Computed values

formula & case & theory & remark & impurity scattering potential for electrons (rms matrix element times cell volume) at q = 0.79 Å⁻¹ and 0.01 eV from the conduction band edge [eV Å³] \\
\hline
2H-MoS2:Re (P63/mmc, [Re] = 3.7×10²⁰ cm⁻³, 2% of Mo sites) & bulk layered material, ordered neutral dopants, lattice constants fixed at pristine r2SCAN+rVV10 values, SOC neglected & r2SCAN on r2SCAN+rVV10 geometries & not checked against measurements & 27 \\